First-principles data

Compound & Symmetry & Functional & Remark & Transverse sound speed [km/s] & Mean sound speed [km/s] & Debye temperature [K] & Minimum lattice thermal conductivity [W/(m K)] \\
\hline
orthorhombic SrCuGe2 & No. 63 & r2SCAN & metallic, and in good metals electrons carry most of the heat & 2.44 & 2.71 & 294 & 0.68 \\